Simulation summary

formula	symmetry	case	method	result
α-Al2O3	R-3c	interstitial Rh, charge 0, spin 1/2, about C1 symmetry, nucleus: Al with 6 O at 1.85 to 1.97 Å, 3.99 Å from the atom with the most spin	r²SCAN on HSE06 geometries	quadrupole coupling eQVzz/h of ²⁷Al 1.71 MHz; net spin on the atom (in its Voronoi cell) 0.005 electrons
wurtzite AlN	P63mc	Mn on Al's site, charge -1, spin 5/2, about C3v symmetry, nucleus: Al with 4 N at 1.85 to 1.90 Å, 3.09 Å from the atom with the most spin, mean of 3 alike	HSE06	quadrupole coupling eQVzz/h of ²⁷Al -2.68 MHz; field-gradient asymmetry η 0.21; net spin on the atom (in its Voronoi cell) 0.006 electrons; net s spin on the atom (in its PAW sphere) 0.001 electrons; net p spin on the atom (in its PAW sphere) 0.001 electrons; net d spin on the atom (in its PAW sphere) 0.002 electrons